[LAK on r²SCAN geometries] amorphous InGaZnO4 (cooled at 3 K/ps), O atom (bonded to 3 In and 1 Ga; 3.27 Å from the defect) at interstitial H (charge -1; as a hydroxyl; nearest metals Ga at 2.4 Å, Ga at 2.4 Å, In at 2.6 Å, In at 2.7 Å and In at 2.9 Å) (remark: such values missed their lab check; a learned potential made the glass; metals trap two of the electrons, and in HSE06 such forms are almost never as stable as charge +1): quadrupole coupling C_Q of ¹⁷O = 1.45 MHz
[LAK on r²SCAN geometries] a-In-Ga-O (cation ratio In:Ga = 3:1), O atom (bonded to 2 In and 1 Ga; to 3 In and 1 Ga without the defect; 2.32 Å from the defect) at an O vacancy (charge +2; the missing O was bonded to 1 In and 2 Ga; nearest metals Ga at 2.0 Å, Ga at 2.1 Å, In at 2.2 Å, Ga at 3.2 Å and In at 3.2 Å) (remark: such values missed their lab check; a learned potential made the glass; the sign means little, as η is near 1): quadrupole coupling C_Q of ¹⁷O = 3.85 MHz
[HSE06 on r²SCAN geometries] amorphous In-Ga-Zn oxide (In:Ga:Zn = 10:1:1), O atom (bonded to 4 In; to 3 In without the defect; 3.52 Å from the defect) at an O vacancy (charge 0; the missing O was bonded to 3 In; nearest metals In at 1.7 Å, In at 2.1 Å, In at 2.1 Å, In at 3.1 Å and In at 3.6 Å) (remark: such values missed their lab check; a learned potential made the glass): quadrupole coupling C_Q of ¹⁷O = 3.38 MHz
[HSE06 on r²SCAN geometries] amorphous 5:1:3 indium-gallium-zinc oxide, O atom (bonded to 3 In; 2.97 Å from the defect) at an O vacancy (charge +2; the missing O was bonded to 3 In and 1 Zn; nearest metals In at 2.3 Å, In at 2.3 Å, Zn at 2.6 Å, In at 2.6 Å and In at 3.7 Å) (remark: such values missed their lab check; a learned potential made the glass): quadrupole coupling C_Q of ¹⁷O = 5.45 MHz
[HSE06 on r²SCAN geometries] amorphous 1:3:2 indium-gallium-zinc oxide, O atom (bonded to 1 Ga and 2 Zn; 2.00 Å from the defect) at interstitial H (charge +1; as a hydroxyl; nearest metals Ga at 2.5 Å, In at 2.6 Å, Zn at 2.7 Å, Ga at 2.9 Å and Ga at 3.3 Å) (remark: such values missed their lab check; a learned potential made the glass): quadrupole coupling C_Q of ¹⁷O = 3.40 MHz
[DFT-r2SCAN] amorphous 2:2:1 indium-gallium-zinc oxide, O atom (bonded to 2 In and 1 Ga; 1.85 Å from the defect) at interstitial H (charge +1; as a hydroxyl; nearest metals Ga at 2.4 Å, Ga at 2.4 Å, In at 2.9 Å, In at 3.1 Å and Ga at 3.1 Å) (remark: such values missed their lab check; a learned potential made the glass): quadrupole coupling C_Q of ¹⁷O = 3.53 MHz, field-gradient asymmetry η = 0.76
[r²SCAN with semicore states] a-In-Zn-O (cation ratio In:Zn = 1:3), O atom (bonded to 1 In and 3 Zn at 1.91 to 2.11 Å), defect-free, quenched sample 4 (remark: such values missed their lab check; a learned potential made the glass): quadrupole coupling C_Q of ¹⁷O = -1.19 MHz
[LAK on r²SCAN geometries] a-In-Zn-O (cation ratio In:Zn = 1:1), O atom (bonded to 3 In and 1 Zn at 2.05 to 2.20 Å), defect-free, quenched sample 2 (remark: such values missed their lab check; a learned potential made the glass): quadrupole coupling C_Q of ¹⁷O = 1.28 MHz